We ran r2SCAN on PBEsol geometries on randomly placed Rh atoms on Ni sites in cubic NiAl [Pm-3m] (Ni-site fraction 24%, overall site fraction 11.8/100) and found that its rough share of the projected density of states at the Fermi level (on Ni) is 71 %, its rough share of the projected density of states at the Fermi level (on Al) is 7 % and its rough share of the projected density of states at the Fermi level (on Rh) is 22 %.